According to r²SCAN+rVV10, Ba6PtAs2 (C2/m) has an exfoliation energy of 32.3 meV/Å^2, an E_exfol/atom of 205 meV atom⁻¹, a monolayer density of states at the Fermi level of 0.50 per eV per atom, a monolayer work function of 2.74 eV and a net magnetic moment of the monolayer of 0.42 μB per formula unit.

According to r2SCAN, one aluminum and one rhodium atom with their lattice sites swapped in B2 rhodium aluminide (charge: 0) has a total energy change on exchanging the positions of two nearby atoms of 4.34 eV.

According to r2SCAN, a (21-34)-oriented surface of α-NaFeO2-type SrHfN2 (R-3m) (top layer SrHfN2, then SrHfN2) has a directionally averaged tensile surface stress of 0.8 N/m.

At the r2SCAN level, monoclinic LaSiP3 (P2_1/c) shows an E_f of -0.87 eV/atom.